First-principles data

rev-vdW-DF2//r2SCAN+rVV10 predicts that an inhibitor layer of FC6H4NH2 (bound by FC6H4NH2 → C6H5NF* + ½ H2) on bare molybdenum(110) (1.54 nm² surface unit cell) (remark: r2SCAN+rVV10 missed its lab check on layers' densities and losses; the full layer is bonded otherwise than a lone molecule) has a coverage at saturation, defined by site exhaustion or by further molecules gaining over 2.0 eV less than the first of 2.6 molecules per nm².

rev-vdW-DF2//r2SCAN+rVV10 predicts that an inhibitor layer of (3-aminopropyl)triethoxysilane (bound by APTES + OH* → SiC9H22NO3* + H2O) on a-Al$_{2}$O$_{3}$ with an OH site density of 7.2 sites/nm² (1.11 nm² surface unit cell) (remark: r2SCAN+rVV10 missed its lab check on layers' densities and losses; another form of the layer is likelier; one patch of a glass that a learned potential made; some protons have moved; the full layer is unfavourable at 200 °C and 100 Pa; the slab has a lower form) has a coverage at saturation, defined by site exhaustion or by further molecules gaining over 0.8 eV less than the first of 2.7 molecules per nm².